Calculated properties

compound; symmetry; theory; remark; formation energy [eV per atom]
SnAg; No. 129; DFT-PBEsol; -; 0.01
Cu4K4SeS3; No. 44; DFT (LDA); doubtful: it includes the strain energy of another functional's geometry; -0.75
CuC2N2S2; No. 2; HSE06+D3(BJ); not the ground state; 0.25
Al3In2P5; No. 119; PET-MAD-S 1.6 (machine-learned potential); -; -0.57
NbCsF3; No. 221; PBEsol+D3(BJ)-ATM; -; -2.12
VW4C5; No. 187; r2SCAN+SOC; -; -0.21
PtSnNbS6; No. 156; rVV10; -; -0.67
Ge3S2Se; P4/mmm; DFT-HSE06; doubtful: it includes the strain energy of another functional's geometry; -0.11
IrMo2Ti; No. 216; RPA@r2SCAN; -; -0.30
BiK3Te4; No. 217; PET-OMat-S (machine-learned potential); -; -0.62
BaMgPd2Al2; P-3m1; DFT (LDA); -; -0.65
Al2In2PSb3; No. 156; DFT-PBEsol; -; -0.11
LaYS2; R3m; AM05; -; -2.03
Mg2CaP2; No. 164; MACE-MPA-0 (machine-learned potential); -; -0.98
NbGaO4; No. 12; DFT (LDA); doubtful: it includes the strain energy of another functional's geometry; -2.62
Ga3AlN2As2; No. 156; LAK; doubtful: it includes the strain energy of another functional's geometry; -0.22